DFT results

amorphous Ga2O3, one H2 molecule, at one cell's lowest site, centred 2.41 Å from the nearest atom of the undisturbed glass, closest contact H to O 2.16 Å, at rest | r2SCAN+rVV10 (remark: a learned potential made the glass; for the intact gas, which may also react with the glass) | harmonic wavenumber ν̃ of the highest-frequency guest mode in a rigid glass matrix: 4300 cm^-1 | ω_harm of the guest (2nd highest mode, fixed host): 570 cm^-1 | harmonic vibrational frequency of the guest's 3rd highest mode with the glass atoms frozen: 470 cm^-1 | harmonic wavenumber ν̃ of the 4th highest guest mode in a rigid glass matrix: 450 cm^-1 | harmonic wavenumber ν̃ of the 5th highest guest mode in a rigid glass matrix: 410 cm^-1 | harmonic wavenumber ν̃ of the 6th highest guest mode in a rigid glass matrix: 340 cm^-1
organosilicate glass (SiCOH) with 25% of its bridges as Si-CH2-Si (Si32C16O48H32 model), one CH4 molecule, at one cell's lowest site, centred 3.17 Å from the nearest atom of the undisturbed glass, closest contact H to H 2.69 Å, at rest | r2SCAN+rVV10 (remark: the glass is a bond-switching model) | harmonic wavenumber ν̃ of the 13th highest guest mode in a rigid glass matrix: 80 cm^-1